{"formula": "colquiriite-type LiCaGaF6", "xc": "TASK", "calculated excess of the least direct gap over the band gap in TASK [eV]": 0.05}
{"formula": "LiGaSiTe4", "sg": "I-4", "xc": "TASK", "calculated excess of the least direct gap over the band gap in TASK [eV]": 0.45}
{"formula": "mixed-valence perovskite CsAuBr3", "xc": "TASK", "calculated excess of the least direct gap over the band gap in TASK [eV]": 0.04}
{"formula": "Li2HfN2", "sg": "P-3m1", "xc": "TASK", "calculated excess of the least direct gap over the band gap in TASK [eV]": 0.88}
{"formula": "Li3InP2", "sg": "I-42d", "xc": "TASK", "calculated excess of the least direct gap over the band gap in TASK [eV]": 0.00}
{"formula": "Ag2HgI3Cl", "sg": "P1", "xc": "TASK", "calculated excess of the least direct gap over the band gap in TASK [eV]": 0.00}
{"formula": "Ag2GeMoO6", "sg": "R3", "xc": "TASK", "calculated excess of the least direct gap over the band gap in TASK [eV]": 0.19}
{"formula": "LiCd2BrCl4", "sg": "R3m", "xc": "TASK", "calculated excess of the least direct gap over the band gap in TASK [eV]": 0.07}
{"formula": "ZnCrO4", "sg": "Cmcm", "xc": "TASK", "calculated excess of the least direct gap over the band gap in TASK [eV]": 0.00}
{"formula": "W(PO4)N", "sg": "P4mm", "xc": "TASK", "calculated excess of the least direct gap over the band gap in TASK [eV]": 0.00}
{"formula": "half-Heusler LiMgP", "sg": "F-43m", "xc": "TASK", "calculated excess of the least direct gap over the band gap in TASK [eV]": 1.65}
{"formula": "silver hexacyanoiridate(III) (Ag3Ir(CN)6)", "sg": "P-31m", "xc": "TASK", "calculated excess of the least direct gap over the band gap in TASK [eV]": 0.13}
{"formula": "Li2GeMoO6", "sg": "R3", "xc": "TASK", "calculated excess of the least direct gap over the band gap in TASK [eV]": 0.28}
{"formula": "CaAg2(CN)4", "sg": "P2/m", "xc": "TASK", "calculated excess of the least direct gap over the band gap in TASK [eV]": 0.27}
{"formula": "ZnAu2BrCl3", "sg": "Ima2", "xc": "TASK", "calculated excess of the least direct gap over the band gap in TASK [eV]": 0.22}
{"formula": "calcium thiocyanate (Ca(SCN)2)", "sg": "P2_1/c", "xc": "TASK", "calculated excess of the least direct gap over the band gap in TASK [eV]": 0.11}